1. 4H-silicon carbide, nitrogen interstitial paired with the nitrogen interstitial, 4H polytype, charge -1, spin 1/2, about C1 symmetry, nucleus: Si with 4 C at 1.84 to 1.89 Å, 2.52 Å from the atom with the most spin: PBEsol on HSE06 geometries (remark: this charge is never the stable one) net spin on the atom (in its Voronoi cell) 0.042 electrons
2. diamond cubic Si in Fd-3m, As on Si's site next to Pt on Si's site, charge -1, spin 1, about C3v symmetry, nucleus: Si with 1 Pt at 2.31 Å and 3 Si at 2.33 to 2.36 Å, 2.31 Å from the atom with the most spin, mean of 3 alike: PBEsol on HSE06 geometries (remark: the ground state is unsure; sensitive to the k-mesh) net spin on the atom (in its Voronoi cell) 0.127 electrons
3. alpha-quartz silica in P3$_2$21, carbon atom occupying a silicon lattice site, charge +1, spin 1/2, about C1 symmetry, nucleus: Si with 4 O at 1.61 to 1.62 Å, 4.15 Å from the atom with the most spin: DD-PBE0 on HSE06 geometries net spin on the atom (in its Voronoi cell) 0.000 electrons
4. beta-silicon nitride, carbon atom occupying a nitrogen lattice site paired with a carbon atom occupying a silicon lattice site, charge +2, spin 1/2, on the N site with 3 Si at a mean 1.73 Å, about Cs symmetry, nucleus: Si with 3 N at 1.73 to 1.77 Å and 1 C at 1.95 Å, 1.95 Å from the atom with the most spin: r²SCAN on HSE06 geometries net spin on the atom (in its Voronoi cell) -0.016 electrons
5. HfO2 in Pca21, C on O's site, charge +1, spin 1/2, on the O site with 4 Hf at a mean 2.18 Å, about C1 symmetry, nucleus: Hf with 6 O at 2.05 to 2.25 Å and 1 C at 2.36 Å, 2.36 Å from the atom with the most spin: r²SCAN on HSE06 geometries (remark: the electron may be partly the host's own) net spin on the atom (in its Voronoi cell) 0.053 electrons
6. zinc-blende SiGe, germanium–silicon divacancy, an ordered alloy, charge -3, spin 1/2, about C1 symmetry, nucleus: Si with 3 Ge at 2.41 to 2.51 Å, 4.28 Å from the atom with the most spin: DD-PBE0 on HSE06 geometries (remark: sensitive to the k-mesh) net spin on the atom (in its Voronoi cell) 0.053 electrons
7. monoclinic zirconia in P2$_1$/c, chlorine atom occupying an oxygen lattice site, charge 0, spin 1/2, on the O site with 3 Zr at a mean 2.09 Å, about C1 symmetry, nucleus: Zr with 6 O at 2.10 to 2.27 Å and 1 Cl at 2.44 Å, with the most spin: r²SCAN on HSE06 geometries net spin on the atom (in its Voronoi cell) 0.346 electrons